LC-ωPBE-D3(BJ)/SMD//B3LYP-D4 run on the aqueous cleavage of the Ge-O bond of GeH3-OH by HF, 3 further explicit waters, etchant at 1 mol/L, associative path (remark: this method missed its lab check; no saddle was found, so a constrained structure stands in for it) finished: Gibbs free energy of TS3 (Ge-O bond cleavage) relative to the separated reactants at 25 °C = 14.9 kJ mol⁻¹
r²SCAN+rVV10 run on Si(110), with one H on each top Si atom, etch step (*Si)(*SiH)2SiH + HF(g) + H2O(g) → (*SiH)2SiHF + *SiH + H2O(g) (HF breaking the Si-Si back bond, with H2O as the proton's relay), 1.25 nm² cell (remark: the saddle covers only part of the step) finished: ν_imag(TS) (lower bound) = 314 cm-1
transition-state theory on rev-vdW-DF2//r²SCAN+rVV10 run on bare TiN(100) slab, Mo(C6H6)2 adsorbed on a full inhibitor layer of acetylacetone (enol) (bound by Hacac → C5H7O2* + ½ H2; 3.4 per nm²), less one molecule per cell,, simulation cell cross-section 1.78 nm² (remark: not checked against measurements; a structure isn't fully relaxed; its electronic state is in doubt; with estimated vibrations) finished: log10 k_des (k_des in s⁻¹) for desorption of the intact molecule at 150 °C = 12.5
LAK on r²SCAN geometries run on amorphous phase of In-Ga-Zn-O with 4:2:3 cation stoichiometry, O atom (bonded to 1 In and 3 Ga at 1.90 to 2.36 Å), melt-quench model no. 3, without defects (remark: such values missed their lab check; a learned potential made the glass) finished: electric quadrupole coupling constant C_Q of the O-17 nucleus = -2.28 MHz